| Compound | Symmetry | Theory | Result | measured |
|---|---|---|---|---|
| Sn2TeBr2 | P-3m1 | r2SCAN+rVV10 | density ρ 5.27 g/cm^3; atomisation energy per atom 3.04 eV/atom | - |
| CoNi2KO6 | C2/m | r2SCAN+U | density ρ 4.03 g/cm^3; energy relative to the most stable decomposition products -39 meV per atom | - |
| PdGe2Se4 | P2/m | r2SCAN+rVV10 | density ρ 5.44 g/cm^3; energy relative to the most stable decomposition products 22 meV per atom; atomisation energy per atom 3.67 eV/atom | - |
| MgLiH3 | R3 | r²SCAN | density ρ 1.18 g/cm^3; energy relative to the most stable decomposition products 43 meV per atom; atomisation energy per atom 2.36 eV/atom | - |
| AlLiB2O5 | C2/c | r²SCAN | density ρ 2.23 g/cm^3; energy relative to the most stable decomposition products 18 meV per atom; atomisation energy per atom 6.30 eV/atom | density = 2.229 g/cm³ (X-ray density, powder XRD) |
| Ru3CeSi2 | P6/mmm | r²SCAN | density ρ 8.50 g/cm^3; energy relative to the most stable decomposition products 94 meV per atom; atomisation energy per atom 6.06 eV/atom; D(EF) 0.73 per eV per atom | - |
| OsCePN | P4/nmm | r²SCAN | density ρ 9.46 g/cm^3; energy relative to the most stable decomposition products -17 meV per atom; atomisation energy per atom 6.23 eV/atom; D(EF) 0.25 per eV per atom | - |
| NaBO2 | Pnma | r²SCAN | density ρ 2.12 g/cm^3; atomisation energy per atom 5.63 eV/atom | NaBO2 (hexagonal, R-3c): density = 2.464 g/cm³ |
| K4H4O | Cm | vdW-DF-cx | density ρ 1.65 g/cm^3 | - |
| Pb2CaF6 | I4/mmm | r²SCAN | density ρ 6.56 g/cm^3; energy relative to the most stable decomposition products 20 meV per atom; atomisation energy per atom 4.54 eV/atom | - |
| PdSr2SiC6 | P-6m2 | GGA-PBEsol | density ρ 4.34 g/cm^3; D(EF) 0.38 per eV per atom | - |
| NbLi3O4 | Fmm2 | r²SCAN | density ρ 4.10 g/cm^3; atomisation energy per atom 5.38 eV/atom | - |
| Ho2BeO6C | R32 | r²SCAN | density ρ 6.10 g/cm^3; energy relative to the most stable decomposition products 84 meV per atom | - |
| Nb9S | Amm2 | r²SCAN | density ρ 8.18 g/cm^3; energy relative to the most stable decomposition products 27 meV per atom; atomisation energy per atom 6.30 eV/atom; D(EF) 1.11 per eV per atom | - |
| CuBe2Ta3N3 | P3m1 | r²SCAN | density ρ 11.79 g/cm^3; energy relative to the most stable decomposition products 294 meV per atom; atomisation energy per atom 6.24 eV/atom; D(EF) 0.32 per eV per atom | - |
| NaSbO3 | Pm-3m | r²SCAN | density ρ 5.42 g/cm^3; energy relative to the most stable decomposition products 120 meV per atom | NaSbO3 (brizziite, R-3): density = 4.95 g/cm³ (calculated from X-ray cell) |